First-principles data

| compound | space group | system | method | remark | result |
|---|---|---|---|---|---|
| NaLiTa₂O₆ | R3, no. 146 | superlattice period 2 + 2 | HSE06 | - | calculated band gap 4.97 eV |
| Ca₄Co₃Ir₃Pb₂ | R3̄m, no. 166 | superlattice period 1 + 1 | PBEsol | - | atomic volume 18.7 Å³/atom |
| VSnO₄ | P4̄2₁m, no. 113 | superlattice period 2 + 2 | AM05 | doubtful: it includes the strain energy of another functional's geometry | formation enthalpy -1.92 eV atom⁻¹ |
| HfV₃ | P4/nmm, no. 129 | - | r²SCAN+D3(BJ) | - | formation enthalpy 0.09 eV atom⁻¹ |